Computed values

We ran sX-LDA on trigonal Ba3FeSn2O9 in No. 164 (at 5 GPa) and found that its magnetic moment is 0.27 μB/atom.
We ran HSE06 on orthorhombic Fe3B in No. 62 (+1.5% strain along [001], no Poisson relaxation) and found that its magnetic moment is 2.01 μB/atom.
When tetragonal CoNi4 in No. 139 (using the RhNi4 cell parameters) is calculated with LDA, the magnetic moment is 0.82 μB/atom.
We ran PBEsol+SOC on orthorhombic VRh in No. 51 (using the NbRh cell parameters) and found that its magnetic moment is 0.41 μB/atom.